DFT results

Experiment gives ScB2 (P6/mmm) a resistivity of 55 μΩ cm (293 K, approximate, read from a figure). r2SCAN gives AlB2-type ScB2 an electron-phonon resistivity at 300 K of 8.7 μΩ-cm.
r2SCAN predicts that monoclinic SrGaTaSe5 (space group C2/c) has a volume of 26.8 Å^3/atom.